Computed values

| formula | space group | case | functional | result |
|---|---|---|---|---|
| ordered InAs$_{0.875}$Sb$_{0.125}$ | P-4m2 | biaxial ε$_{∥}$ = +3.6%, (001) plane | r2SCAN | theoretical electronic band gap 0.00 eV |
| HfPtGe | Pnma | biaxial ε$_{∥}$ = +1.5%, (010) plane | MACE-MPA-0 (machine-learned potential) | energy relative to the unstrained structure 5.994 meV/atom; average in-plane normal stress (+ tensile, − compressive) 3.589 GPa |
| ZrSn$_{2}$S$_{3}$Se$_{3}$ | R3 | - | r²SCAN+rVV10 | mass density 4.879 g cm⁻³; mean distance to the closest neighbouring atom 2.591 Å; a 6.515 Å; lattice constant c 18.38 Å; average distance from the Zr site to its 6 nearest neighbors 2.668 Å |
| CaPb$_{4}$Te$_{5}$ | I4/m | - | r2SCAN | ΔE$_{f}$ -0.79 eV atom⁻¹ |
| Sr2Ru4CuSb3 | P-4m2 | - | r2SCAN | density of electronic states g(E) within roughly 0.2 eV on either side of the Fermi level 0.679 states/eV per atom |
| C$_{20}$H$_{12}$N$_{4}$S$_{4}$ | C2/c | pressurized to 2 GPa | GW (G₀W₀@r²SCAN) | theoretical smallest direct gap 2.512 eV |
| WN | P63mc | -0.8% biaxial strain in the (0001) plane | PBEsol | density of electronic states g(E) within roughly 0.4 eV on either side of the Fermi level 0.402 states/eV per atom; average in-plane normal stress (+ tensile, − compressive) -5.263 GPa |
| C$_{4}$H$_{6}$N$_{2}$Te$_{3}$ | P2$_{1}$/c | - | rVV10 | harmonic mean of the directional hole effective masses 1.188 m_0 |